Simulation summary

When an ordered monolayer of the thiol C12H26S (R-SH → RS* + ½ H2, R = dodecyl) on unmodified titanium (0001) is calculated with rev-vdW-DF2 (remark: not checked against measurements; r2SCAN+rVV10's magnetism here may be an artefact; a small difference, which magnifies errors; at one density or more, without spin, though the layer may be magnetic), the grafting energy per additional molecule between grafting densities of 3.85 and 4.49 nm⁻² (negative = favourable) is -2.9 eV and the grafting energy per additional molecule between grafting densities of 4.49 and 5.39 nm⁻² (negative = favourable) is -4.0 eV.

We ran r²SCAN+rVV10 on rev-vdW-DF2 geometries on an ordered monolayer of the phosphonic acid C6H2F5O3P (R-PO(OH)2 → RPO3H* + H*, R = pentafluorophenyl, H* on a surface anion) on clean (10-10) facet of AlN (remark: not checked against measurements; a small difference, which magnifies errors; at one density or more, protons moved, so the layer isn't quite the equation's product) and found that its grafting energy per additional molecule between grafting densities of 2.59 and 3.24 nm⁻² (negative = favourable) is -8.3 eV.